Calculated properties

GaZr4C2 in Cmcm, no. 63, neutral v(Zr) (4-fold site), 42 atoms per supercell | LDA | density of states within about 0.4 eV of the Fermi level 0.545 states/eV per atom
layered RhLiO2, neutral v(Rh), relative to the pure elements, supercell of 28 atoms | HSE06 | formation energy 3.15 eV
Al2Pt4LaMg in R-3m, no. 166, neutral La(Mg), relative to the pure elements, supercell of 32 atoms | PET-OMAD-S (machine-learned potential) | formation energy 2.01 eV
Al4Mg8Ba in I4/mmm, no. 139 | r2SCAN | lattice constant a 10.05 Å | lattice constant c 5.765 Å
(010)-oriented Al3Ir surface in Pnma, no. 62, 11.5 Å thick film | sX-LDA | calculated band gap 0.00 eV
CuPdSrGe2 in I-4m2, no. 119 | PBEsol (remark: without LO-TO splitting) | highest zone-center phonon 214 cm-1
Cu4Sc2YLaO8 in C2/m, no. 12 | PBEsol (remark: doubtful: it relaxed to a cell whose proportions differ from the given one's by over 8%) | electron effective mass 0.93 m_e
YFBr2 in P6_3/mmc, no. 194, freestanding sheet, 3 monolayers | HSE06+D3 | calculated smallest direct gap 5.191 eV